First-principles data

r2SCAN+rVV10 and r2SCAN gives In3AlSb4 in P-43m an average LO phonon energy of 23 meV. r2SCAN gives Sn3PS4F3 in R3 an average LO phonon energy of 29 meV. r2SCAN+rVV10 and r2SCAN predicts that CdIn4P4S in R3m has an average LO phonon energy of 39 meV. r2SCAN+rVV10 and r2SCAN gives AsS2 in P21 an average LO phonon energy of 26 meV. r2SCAN+rVV10 and r2SCAN gives ordered In0.5Al0.5As in R3m an average LO phonon energy of 34 meV. r2SCAN predicts that strontium zinc hafnium nitride (SrZnHf2N4) in Cmcm has an average LO phonon energy of 62 meV. r2SCAN gives orthorhombic ZnSiN2 in Pna2_1 an average LO phonon energy of 93 meV. r2SCAN gives SrAlSiH in P3m1 an average LO phonon energy of 48 meV. r2SCAN+rVV10 and r2SCAN gives Y4Te2SeS4 in C2/m an average LO phonon energy of 27 meV. r2SCAN predicts that the Zr-Pt-Sn compound ZrPtSn in F-43m has an average LO phonon energy of 25 meV. r2SCAN predicts that Pb2(BO3)F in P63/m has an average LO phonon energy of 40 meV. r2SCAN gives copper gallium aluminum sulfide (Cu2GaAlS4) in I-42m an average LO phonon energy of 43 meV. r2SCAN predicts that yttrium tantalum oxide (YTa7O19) in P-6c2 has an average LO phonon energy of 81 meV. r2SCAN+rVV10 and r2SCAN gives In2Se3 in I41md an average LO phonon energy of 20 meV. r2SCAN predicts that ZnGaPS in R3m has an average LO phonon energy of 43 meV. r2SCAN predicts that CuNbN2 in R-3m has an average LO phonon energy of 48 meV. r2SCAN gives Cu2CdSiSeS3 in Cm an average LO phonon energy of 30 meV. r2SCAN predicts that α-NaFeO2-type SrHfN2 in R-3m has an average LO phonon energy of 65 meV. r2SCAN predicts that magnesium gallium aluminum oxide (MgGaAlO4) in P4_122 has an average LO phonon energy of 90 meV. r2SCAN predicts that titanium ruthenium antimonide (Ti2Ru3Sb2) in R3m has an average LO phonon energy of 36 meV. r2SCAN predicts that ordered ZnTe0.5S0.5 in Cm has an average LO phonon energy of 33 meV. r2SCAN+rVV10 and r2SCAN predicts that beta-V2O5 in P21/m has an average LO phonon energy of 80 meV. r2SCAN predicts that calcium gallium arsenide (Ca5Ga2As6) in Pbam has an average LO phonon energy of 28 meV. r2SCAN+rVV10 and r2SCAN predicts that lanthanum bismuth sulfide (La3BiS6) in R-3 has an average LO phonon energy of 35 meV.